Computed values

When Er2Ni2Ga [Immm] is calculated with r2SCAN meta-GGA, the absorption cross section per particle volume (C_abs/V) for a small sphere immersed in water, 400 to 700 nm is 18 μm²/μm³ and the absorption cross section per particle volume (C_abs/V) for a small sphere immersed in water, 700 to 1350 nm is 5.5 μm²/μm³.

When Zr2S3 [P21/m] is calculated with r2SCAN meta-GGA, the number of 4d electrons per zirconium atom in filled states is 2.9, the number of 3p electrons per sulfur atom in filled states is 4.6 and the sulfur 3p band centre (filled states only, Fermi level at zero) is -4.47 eV.

When ZnPd(NH3)4(C2O4)2·4H2O [I222] is calculated with r²SCAN+rVV10, the E_f is -0.89 eV per atom.

We ran r2SCAN meta-GGA on CaCu2GaS4 [I-42m] and found that its Cu quadrupolar coupling constant CQ (absolute value) is 11.4 MHz, its max. NQR freq. (Cu) is 5.72 MHz, its EFG Vzz (Ga) is 0.39 ×10²¹ V/m², its EFG asymmetry parameter η at the Ga site is 0.00, its Ga quadrupolar coupling constant CQ (absolute value) is 1.63 MHz and its max. NQR freq. (Ga) is 0.814 MHz.

We ran HSE06 hybrid DFT on CoMn3O8 [P6_3mc] and found that its calculated band gap is 2.32 eV.

When iridium-193 Mössbauer spectra of CaIr3Ge2 [P6/mmm] is calculated with r2SCAN meta-GGA, the Ir isomer shift relative to Ir metal is -0.61 mm/s.

We ran r2SCAN meta-GGA on Ca4Zn3In [I4/mmm] and found that its average volume per atom is 25.5 Å³/atom.

We ran r2SCAN meta-GGA on rock-salt mercury(II) selenide [Fm-3m] and found that its avg. Bader vol. (Hg) is 22.2 Å³ and its avg. Bader vol. (Se) is 25.1 Å³.

We ran r²SCAN+U on La2MgMoO6 [P-1] and found that its AFM ordering temperature (TN) is 18 K, its mean-field critical temperature is 25 K, its Curie-Weiss temperature θCW is -18 K, its width of the magnon spectrum is 7.3 meV, its highest magnon speed is 3.7 km s⁻¹ and its minimum spin-wave velocity is 1.7 km s⁻¹.

When PdAuGa2 [P21/m] is calculated with r2SCAN meta-GGA, the average net Bader charge per Pd atom is -0.43 e, the average net Bader charge per Au atom is -0.63 e and the average net Bader charge per Ga atom is 0.53 e.

When Cr6NiIr5 [Immm] is calculated with r2SCAN meta-GGA, the density of states at the Fermi level with spin-orbit coupling is 1.15 per eV per atom and the cohesive energy per atom with spin-orbit coupling (SOC) is 4.99 eV per atom.

We ran r2SCAN meta-GGA on ZrTiFe2 [P4/mmm] and found that its interband ε2 at 0.5 eV is 42, its interband ε2 at 0.75 eV is 22, its interband ε2 at 1 eV is 21, its interband ε2 at 1.25 eV is 21, its interband ε2 at 1.5 eV is 19 and its interband ε2 at 2 eV is 18.

We ran r2SCAN meta-GGA on Ga3AlP4 [I-42m] and found that its average electron effective mass is 0.41 m_0.

We ran r²SCAN+U on Ba4YCo3O12 [Cm] and found that its spin splitting between the valence band edges is 0.23 eV and its onset of opposite-spin states above the bottom of the conduction band is 0.81 eV.

When RbTlGeO3 [P-1] is calculated with r2SCAN meta-GGA, the calculated band gap is 3.18 eV.

When CaNiNpO6 [C2/c] is calculated with r²SCAN+U, the average volume per atom is 13.2 Å³/atom.